{"formula": "As1 Ga1 S2 Se2", "sg": "P2/m, No. 10", "xc": "PBEsol", "N(E) within ~0.2 eV of E_F [states/eV per atom]": 0.525}